First-principles data

crystal; case; functional; remark; intensity-weighted band centre (harmonic) [cm⁻¹]
(101) surface of α-cristobalite SiO₂ with 4.9 Q³ silanols/nm²; "band of the bend of OH bonded to Hf and Si (mixed with the Si-O stretch of OH bonded to Si; bend of OH bonded to Si; the higher in wavenumber of 2 such; 2 modes per cell) at the reacting site before the step Hf-O-H* + SiCl4 → Hf-O-SiCl3* + HCl (earlier: HfCl4 binds at O-H and loses Cl as HCl, then H2O replaces the grafted group's Cl with OH, releasing HCl (three times)), lateral cell size 1.6 nm²"; PBEsol; such values missed their lab check in r2SCAN+rVV10; 972